Calculated properties

RPBE//rev-vdW-DF2 predicts that adsorbed SiH<sub>2</sub>CH<sub>3</sub> on the silicon-terminated (111) surface of CoSi<sub>2</sub> already bearing 6.3 CH<sub>2</sub>CHCH<sub>2</sub> per square nanometer (supercell area of 1.12 nm²) (remark: the same calculation in rev-vdW-DF2 missed its lab check on clean surfaces; the surface itself rearranges; the layer rearranges into a higher form than its reference, and a lower one may exist; the search may have missed a lower arrangement of the layer) has a formation energy taking CH<sub>4</sub>(g), SiH<sub>4</sub>(g) and H<sub>2</sub>(g) as reference states of 1.54 eV and a change in adsorbate binding energy from the clean surface (positive = weakened, negative = strengthened) of 1.53 eV.

ωB97M-V/SMD//B3LYP-D4 gives the aqueous oxidation of the Si-H bond of SiH2(NH2)-H (a cluster model of hydrogen-rich nitride or polysilazane) by HO2⁻ (3 further explicit waters, etchant at 1 mol/L, an alternative to the lowest path found, multistep oxidation) (remark: this method missed its lab check; rough, as a constrained structure stands in for a saddle; probably too high, as this functional overestimates saddles with a long O-O bond) an effective activation Gibbs energy at 25 °C (maximum rise above the lowest preceding minimum, reactants included) of 90.3 kJ/mol.

HSE06 predicts that the N<sub>O</sub>–Hf<sub>Ge</sub> center in alpha-quartz germanium dioxide (charge +1, spin 1, about C1 symmetry, nucleus: O with 1 Ge at 1.73 Å and 1 Hf at 1.90 Å, 2.88 Å from the atom with the most spin) has an a<sub>iso</sub>(¹⁷O) of -1.09 MHz, an anisotropic ¹⁷O hyperfine coupling constant b (A∥ = a + 2b) of -1.38 MHz, an e²qQ/h for ¹⁷O of -4.80 MHz, a quadrupole asymmetry parameter of 0.25, a spin density integrated over the atom's Voronoi cell of 0.014 electrons and a p contribution to the site's PAW-sphere spin magnetisation of 0.013 electrons.

rev-vdW-DF2 gives AlH3(N(CH3)3) adsorbed on Al/Sc-terminated Al3Sc(111) precovered with 2.5 Me-amd per nm² (2.03 nm² cell, Me-amd: N,N'-dimethylacetamidinate) (remark: the layer rearranges into a higher form than its reference, and a lower one may exist; it may split as it lands) a net Bader charge of the adsorbate of -0.39 e, a Δφ on adsorption of -0.19 eV and a harmonic ν<sub>max</sub> of the adsorbate of 3043 cm-1.

PBEsol predicts that the band of the bend of CH bonded to two C and W (mixed with the C-C stretch of CH bonded to two C and W; the 7th highest in wavenumber of 7 such; 3 modes per cell) at the reacting site after the step aniline → NHPh* + H* (aniline dissociates at a bond to H) on bare tungsten (110) substrate (1.1 nm² surface cell) (remark: not checked against measurements; the product may have lower forms) has an infrared band strength per cell for out-of-plane polarisation of 4.9 km/mol.

r2SCAN+rVV10 gives the reaction La-O + H2 → La-H + H-O of one molecule with one La-O bond in a-La<sub>2</sub>Si<sub>2</sub>O<sub>7</sub> (after reaction at a representative 2.43 Å La–O bond, attacked La with 8 O neighbours, leaving O with 1 Si and 2 La at 108°, 157° to the bond) (remark: a learned potential made the glass; other bonds change too; the attacked bond doesn't fully break) an atoms-in-molecules (AIM) charge on the La undergoing attack of 2.16 e, a q<sub>Bader</sub>(leaving O) of -1.51 e, a partial charge (Bader) on the attacking H of the molecule of -0.54 e and a net Bader charge on the transferring H of 0.68 e.

binary-encounter-Bethe (BEB) theory on G0W0 levels//ωB97X-D3(BJ) predicts that gaseous PbF4 (name: lead tetrafluoride) (remark: not checked against measurements; too low, as an outer core shell is left out) has a σ<sub>ion</sub> (total, electron impact, 20 eV) of 1.14 Å², a σ<sub>ion</sub> (total, electron impact, 30 eV) of 3.58 Å², a σ<sub>ion</sub> (total, electron impact, 50 eV) of 6.18 Å², a σ<sub>ion</sub> (total, electron impact, 70 eV) of 7.28 Å², a σ<sub>ion</sub> (total, electron impact, 100 eV) of 7.76 Å² and a σ<sub>ion</sub> (total, electron impact, 200 eV) of 7.07 Å².

r2SCAN gives a Zn atom (bonded to 4 O; 3.96 Å from the defect) at an O vacancy (charge 0; the missing O was bonded to 1 Ga and 2 Zn; nearest metals Zn at 1.6 Å, Zn at 1.6 Å, Ga at 2.4 Å, Zn at 2.7 Å and Zn at 2.8 Å) in non-crystalline Ga-Zn oxide of metal composition Ga:Zn = 1:5 (remark: such values missed their lab check; a learned potential made the glass) a ⁶⁷Zn quadrupole coupling constant (C_Q) of 22.8 MHz and a η (EFG) of 0.59.

r2SCAN molecular dynamics gives one impact of a neutral 35 eV Ar atom on rearranged form of amorphous Al2O3 with F (incident along the normal, aimed at a point 0.1 Å from the highest atom, which is F, on a line that passes 0.07 Å from F 1.3 Å above the top and 0.98 Å from Al at the top, slab at 0 K, depths below the host's highest atom, negative above it) (remark: one trajectory, not a mean; a learned potential made the glass) an E<sub>k</sub>(slab) after 1 fs of 0.00 eV, an E<sub>k</sub>(slab) after 6 fs of 0.00 eV, an E<sub>k</sub>(slab) after 11 fs of 0.06 eV, an E<sub>k</sub>(slab) after 17.2 fs of 4.89 eV, an E<sub>k</sub>(slab) after 18.3 fs of 7.55 eV and an E<sub>k</sub>(slab) after 30.9 fs of 25.17 eV.

r2SCAN+rVV10 predicts that a C atom (in C7H9MgO3; bonded to O and 3 C) of the adsorbed product of the step O-Mg(EtCp)* + O3 → O-Mg(EtCpO3)* (earlier: Mg(EtCp)2 binds at O-H and loses EtCp as EtCpH) on α-cristobalite SiO<sub>2</sub>(101) surface with 4.9 single silanol groups per nm² (at a coverage of 0.61/nm²) (remark: the product may have lower forms) has a bonded C–O distance of 1.44 Å, a smallest bonded C–C distance of 1.52 Å, an upper end of the C–C bond-length range of 1.58 Å and a Δz above the uppermost heavy atom of the adsorbate-free surface of 2.5 Å.

transition-state theory with Eckart tunneling on CCSD(T)//ωB97X-D3(BJ) predicts that the gas-phase ligand-exchange reaction ZrF<sub>4</sub> + SiCl<sub>4</sub> → ZrClF<sub>3</sub> + SiCl<sub>3</sub>F (remark: not checked against measurements; part of the path wasn't followed, so the barrier may be higher; its basis overbinds saddles with such heavy atoms, so the barrier is probably too low) has a log10 of the high-pressure-limit rate constant (cm³ molecule⁻¹ s⁻¹) at 100 °C of -21.4, a log10 of the high-pressure-limit rate constant (cm³ molecule⁻¹ s⁻¹) at 200 °C of -19.9, a log10 of the high-pressure-limit rate constant (cm³ molecule⁻¹ s⁻¹) at 300 °C of -18.9 and a log10 of the high-pressure-limit rate constant (cm³ molecule⁻¹ s⁻¹) at 400 °C of -18.2.

r2SCAN+rVV10 predicts that the reaction Si-O + H2 → Si-H + H-O of one molecule with one Si-O bond in amorphous SiOₓ with x = 1.5 (modelled as Si44O66) (at one 1.66 Å bond picked for a low transition state, with the attacked Si bonded to 3 O and 1 Si, and the leaving O to 2 Si at an angle of 121° to the bond, in the product) (remark: the glass is a bond-switching model) has a distance of the departing oxygen atom from the attacked silicon atom of 2.27 Å, a Si–H distance (attacked atom to the molecule's attacking atom) of 1.50 Å, an interatomic distance between the reacting molecule's attacking H and the migrating H of 2.39 Å and a distance d(O–H) between the leaving and transferred atoms of 0.97 Å.

DD-PBE0 on HSE06 geometries gives the Si<sub>Zr</sub>–N<sub>O</sub> center in monoclinic zirconia (charge +2, spin 1/2, on the O site with 3 Zr at a mean 2.09 Å, about C1 symmetry, nucleus: N with 1 O at 1.36 Å, 1 Si at 1.84 Å and 1 Zr at 2.24 Å, part of the defect and with the most spin) a ¹⁴N isotropic hyperfine coupling constant of 35.4 MHz, a ¹⁴N anisotropic hyperfine constant b (A∥ = a + 2b) of 40.3 MHz and a spin density integrated over the atom's Voronoi cell of 0.731 electrons.

HSE06 predicts that the Mn<sub>B</sub> defect in zinc-blende boron phosphide (F-43m, No. 216) (μ<sub>i</sub> = μ<sub>i</sub>(pure element) for every species) (remark: a hybrid suits this metal reservoir poorly; not checked against measurements) has a midgap formation energy of 3.23 eV, a most stable charge state with the Fermi level at midgap of 0.00 e, a defect formation energy ΔH<sub>D</sub>,q (q = +1, E<sub>F</sub> = E<sub>V</sub>) of 2.96 eV, a defect formation energy ΔH<sub>D</sub>,q (q = 0, E<sub>F</sub> = E<sub>V</sub>) of 3.23 eV and a defect formation energy ΔH<sub>D</sub>,q (q = -1, E<sub>F</sub> = E<sub>V</sub>) of 4.85 eV.

harmonic transition-state theory on RPBE//rev-vdW-DF2 predicts that dissociation of adsorbed HCl into Cl* and H* on Mo(321) at a Cl precoverage of 7.2 nm⁻² (supercell area of 1.11 nm²) (remark: the saddle has no imaginary mode on a rigid slab; any barrier to entering the layer is left out; the saddle is mainly another motion than the bond's breaking) has a log10 of the reactive uptake coefficient at 300 °C, excluding site blocking by the layer of -4.3.

DD-PBE0 on HSE06 geometries gives the Y<sub>Zr</sub>–La<sub>Zr</sub> center in ordered Hf<sub>0.5</sub>Zr<sub>0.5</sub>O<sub>2</sub> (Pc, No. 7) (polar orthorhombic phase, Hf and Zr in alternate (001) planes, charge -1, spin 1/2, about C1 symmetry, nucleus: Zr with 7 O at 2.05 to 2.21 Å, 3.11 Å from the atom with the most spin) (remark: this charge is never the stable one) a ⁹¹Zr quadrupole coupling constant C<sub>Q</sub> of 12.3 MHz and a spin density integrated over the atom's Voronoi cell of -0.006 electrons.

r2SCAN+rVV10//rev-vdW-DF2 predicts that Al(CH3CH(CH2)CH3)3 adsorbed on Al-terminated RuAl(100) precovered with 13.6 O per nm² (supercell area of 1.61 nm²) (remark: the same calculation in rev-vdW-DF2 missed its lab check on clean surfaces; the surface itself rearranges; the layer rearranges into a lower form than its reference; an adsorbed state may be short-lived; the search may have missed a lower arrangement of the layer; may include a further rebuilding of the surface) has an adsorption energy, with more negative values meaning stronger binding of -1.77 eV.

r2SCAN gives zinc blende GaN with Mg on 6.25% of the cation sites and W on 2.08% of the cation sites (stress-free, one quasi-random Ga44Mg3WN48 cell) (remark: not checked against measurements) an E − E<sub>wz</sub> of 8.7 meV per formula unit.

HSE06 on r2SCAN geometries predicts that InAlP<sub>2</sub> (P-4m2) at a substitutional Ge doping level of 1.4×10²¹/cm³ (12.5% of In positions) (ordered alloy, periodically repeated neutral dopants, lattice constants fixed at the undoped r2SCAN values, no SOC) (remark: not checked against measurements; one dopant per cell can't show mixed charge states) has a number of free carriers per dopant atom in the host bands of 0.00.

r2SCAN+rVV10 gives an adsorbed Au monomer on compressively strained Ta(110) (1.5%, biaxial) a nearest-neighbor Ta distance at the saddle point of the minimum-barrier hop of 2.63 Å, an adatom height at the transition state of the easiest hop, relative to the clean surface's outermost atom of 2.13 Å, a Bader charge at the transition state of the lowest-barrier hop of -0.71 e and an absolute value of the Hirshfeld-projected spin moment on the adatom, easiest-hop TS of 0.00 Bohr magnetons.

r2SCAN+rVV10 predicts that a surface N atom (bonded to H and Si, and to Sb of the adsorbate; accepting an H bond from N, donating an H bond to N; level with the adsorbate-free surface's top heavy atom) beside the adsorbed product of the step N-H* + Sb(OEt)3 → N-Sb(OEt)2* + EtOH on β-Si3N4(0001) with 6.0 NH2 and 6.0 NH per nm² (coverage 0.67 per nm²) (remark: the product may have lower forms) has a bonded N–H distance of 1.02 Å, a bonded N–Si distance of 1.72 Å, a substrate–adsorbate bond distance d(N–Sb) of 1.99 Å, an acceptor···H separation in the H bond accepted from N–H of 2.38 Å and a H···A contact length of the donated hydrogen bond (A = N) of 2.15 Å.

r2SCAN gives the V<sub>O</sub>–Li<sub>Mg</sub> center in magnesium oxide (charge +1, atom: Mg with 5 O at 1.96 to 2.07 Å, 2.3 Å from the defect) a ground-state Bader charge of Mg of 1.65 e and a change in Mg Bader charge relative to the perfect crystal of -0.02 e.

HSE06 (relaxed in HSE06) + transition-state theory with r2SCAN prefactors predicts that hydrogen interstitial defect in a-In-W-O, In/W = 5/1 (165-atom supercell, sample 6) (remark: a learned potential made the glass; the activation energy is too high, to judge by measurements on In-Ga-Zn oxides) has a lg(D / cm² s⁻¹) at 200 °C, Fermi level at E<sub>C</sub>, with trapping at charge -1 of -15.4 and a lg(D / cm² s⁻¹) at 400 °C, Fermi level at E<sub>C</sub>, with trapping at charge -1 of -10.8.

harmonic transition-state theory on rev-vdW-DF2 predicts that the reaction CH3CH2OH* → CH3CHOH* + H* on Rh(111) precovered with 3.0 PF3 per nm² (1.01 nm² cell) (remark: this method missed its lab check on clean surfaces' barriers) has a log10 of the forward rate coefficient in s⁻¹ at 200 °C of 7.6, a log10 of the forward rate coefficient in s⁻¹ at 300 °C of 8.5, a log10 of the forward rate coefficient in s⁻¹ at 400 °C of 9.2 and a log10(k<sub>rev</sub>/s⁻¹) at 300 °C, per site at unit coverages of 6.5.